## Al(CH3)* on Al/Cu-terminated θ-CuAl2(101), surface cell area 1.41 nm²
optB88-vdW//rev-vdW-DF2 results
remark: not checked against measurements
ΔE_f per adsorbate at 10.7 nm^-2 vs. Al(s), CH4(g), H2(g), mean: 0.39 eV